Compound; System; Theory; Remark; log10(net TOF / s⁻¹) at 150 °C, without competing reactions; log10(net TOF / s⁻¹) at 250 °C, without competing reactions; log10(net TOF / s⁻¹) at 350 °C, without competing reactions
bare tungsten(110); "reaction [C3H7O]* + HfCp(NMe2)3 → NMe2* + [C3H7O]Hf(C5H5)(NMe2)2 (HfCp(NMe2)3 = (cyclopentadienyl)tris(dimethylamido)hafnium) at a full inhibitor layer of isopropanol (bound by iPrOH → C3H7O* + ½ H2; 4.0 per nm²), less one molecule per cell,, lateral cell area 1.48 nm², under 10 Pa of gas"; transition-state theory on rev-vdW-DF2//r2SCAN+rVV10; "not checked against measurements; from a constrained structure, not a true saddle; the top may be a constrained point on the way into the layer; with estimated vibrations"; -12.2; -11.2; -10.5